| Formula | Space group | Case | Theory | Remark | Result | experiment |
|---|---|---|---|---|---|---|
| Nb5 Ta2(0001) slab | R3̄m, no. 166 | 6.6 Å film | PBEsol | - | work function Φ 3.81 eV | - |
| Rh3Cu7 | C2/m | (110) surface, 14.1 Å film | WC | - | electronic density of states near the Fermi level (within about 0.2 eV) 1.015 states/eV per atom | - |
| Sb2 Se2 Te1 | Cm, no. 8 | - | evGW@r2SCAN | - | calculated E_gap 0.64 eV | - |
| Ba3 Hf2 Mn1 O9 | P3̄m1, no. 164 | neutral barium vacancy (site 2 of 2), 30-atom cell | PBEsol+DMFT | - | long-time d-shell moment in the paramagnet (maximum over sites) 2.933 Bohr magnetons; maximum instantaneous local moment of a d shell 3.165 Bohr magnetons | - |
| Si1 Te1 | Cmc2₁, no. 36 | - | HSE12 | - | calculated largest gap near EF 1.210 eV; calculated energy gap between occupied and unoccupied states 1.210 eV | Si1 Te1 (amorphous): optical gap 1.24 eV (mobility edge to mobility edge transition, pump-probe reflectivity) |
| Co2 Se3 Ti1 | P2₁/m, no. 11 | two-dimensional crystal, 1 layer | GAM | - | work function Φ 4.73 eV | - |
| Cu1 Mo1(110) slab | P4/mmm, no. 123 | 3.6 Å film | HISS | doubtful: it includes the strain energy of another functional's geometry | surface energy per unit area 1.96 J/m^2 | - |
| Al5 Pt2 Ta1 | Fmmm, no. 69 | - | r2SCAN+rVV10+SOC | - | volume per atom 15.2 Å3/atom | - |
| Ba1 P10 Si7 | P1, no. 1 | germanium substituting for phosphorus (site 3 of 10), 1 in 20 | r2SCAN | - | length of lattice vector a 6.227 Å; unit cell dimension b 8.123 Å; c 8.238 Å; ⟨d⟩ from the doped site to its 3 NNs 2.366 Å; volumetric strain based on volume per atom 0.956 % | - |
| Fe1 H6 Mg1 Rb2 | P3̄m1, no. 164 | - | SCAN+rVV10 | - | calculated largest gap near EF 2.214 eV; calculated energy gap between occupied and unoccupied states 2.214 eV | - |
| Ba1 Pd1 Si2 Sn1 | I4mm, no. 107 | neutral silicon on the tin site, 25-atom cell, from the pure elements | r2SCAN | - | ΔEf -0.05 eV | - |
| Br2 O1 Rb4(001) slab | I4/mmm, no. 139 | 8.5 Å film | HSE06 | - | ionization potential 3.23 eV | - |
| Ag1 Au4 Cu2 Sn5 | P3m1, no. 156 | neutral gold vacancy (site 4 of 4), 36-atom cell | r2SCAN+SOC | - | electronic density of states near the Fermi level (within about 0.4 eV) 0.374 states/eV per atom | - |
| Ti4Fe2As3 | Amm2 | (010) surface, 22.1 Å film | SOGGA | doubtful: it includes the strain energy of another functional's geometry | surface energy per unit area 2.33 J/m^2 | - |
| Co1 Fe1 Ni2 Pt4(100) slab | I4/mmm, no. 139 | 9.5 Å film | PBEsol | - | work function Φ 5.29 eV | - |
| Sc2Ni6Si | - | (0001) film, about 11 Å thick (on the ordered crystal's own axes) | HISS | - | work function Φ 4.34 eV | - |